With PBEsol ΔSCF on r2SCAN+rVV10 geometries, we obtain for an O atom (in C4MoO4; bonded to C; O-C 1.14 Å; one of 2 alike) of reacted Mo(CO)6 (split into C4MoO4 (on Rh) and 2 × CO (on Rh)) on pristine Rh(111) (coverage 1.01 × 10¹⁴ cm⁻²) (remark: not checked against measurements; other products may be lower; a charge-transfer final state, so the main line may lie higher) a core-level O 1s binding-energy shift (relative to O bonded to C in gaseous hexacarbonylmolybdenum, after adding the adsorbate-free surface's work function) of -2.88 eV.
With HSE06 ΔSCF on r2SCAN geometries, we obtain for an O atom (neighbours Ga at 1.92 Å (which has 4 O), Ga at 1.96 Å (5 O), Zn at 1.99 Å (4 O), In at 2.27 Å (6 O)) in amorphous In-Ga-Zn oxide (In:Ga:Zn = 4:1:1) (defect-free, quenched sample 4) (remark: not checked against measurements; a learned potential made the glass) a core-level O 1s binding-energy shift (relative to its element's mean in the defect-free film) of 0.66 eV.
Calculations on an O atom (neighbours Ga at 1.83 Å (which has 4 O), Ga at 1.85 Å (3 O); 2.67 Å from the defect) at interstitial H (charge -1; as H on metal; nearest metals Ga at 1.5 Å, Ga at 2.7 Å, In at 2.8 Å, Ga at 3.0 Å and Ga at 3.0 Å) in amorphous InGaZnO_x (In/Ga/Zn molar ratio 1/2/1) with r2SCAN ΔSCF (remark: not checked against measurements; a learned potential made the glass; usually not the lowest form at this charge; includes a lasting rearrangement of the glass; without the cell's charged background, about 0.2 eV higher per unit of positive charge) yield a core-level O 1s binding-energy shift (relative to its element's mean in the defect-free film) of -0.68 eV.
Calculations on an O atom (neighbours Ga at 1.83 Å (which has 4 O), Zn at 2.01 Å (4 O), Zn at 2.05 Å (5 O), Zn at 2.30 Å (5 O)) in non-crystalline InGaZnO4 formed by cooling at 3 kelvin per picosecond (quenched sample no. 8, free of defects) with r2SCAN ΔSCF (remark: not checked against measurements; a learned potential made the glass) yield a core-level O 1s binding-energy shift (relative to its element's mean in the defect-free film) of -0.25 eV.